First-principles data

Task: estimate the HSE result for a 2D form of SnBi2Te4.
Answer: ionization energy 5.36 eV

Q: What does GGA-PBEsol give for CaCu2ZrS4 (space group Pc)?
A: The a is 6.265 Å, the unit cell dimension b is 6.767 Å, the length of lattice vector c is 6.500 Å, the ρ_calc is 4.691 g cm⁻³, the average nearest-neighbor distance is 2.349 Å and the β (conventional cell) is 96.57 degrees.

Task: estimate the DFT-LDA result for ScPb2SbO6 (space group Fm-3m) (remark: doubtful: it includes the strain energy of another functional's geometry).
Answer: formation energy per atom -1.97 eV/atom

Task: estimate the GGA-PBE result for TmTbNi14Ga3 (space group R3m).
Answer: mean atomic volume 12.9 A^3/atom